Within r2SCAN on HSE06 geometries, the germanium–iron complex (Ge_Ga–Fe_Ga) in wurtzite gallium(III) nitride (charge +1, spin 5/2, about Cs symmetry, nucleus: Ga with 4 N at 1.94 to 1.95 Å, 3.18 Å from the atom with the most spin, mean of 2 alike) (remark: the isotropic part lacks core polarization; in a test radical the isotropic part was over 25% off the all-electron value) is found to have an A_iso(⁶⁹Ga) of 6.17 MHz and an axial hyperfine coupling constant b of ⁶⁹Ga (with A∥ = a + 2b) of 1.06 MHz.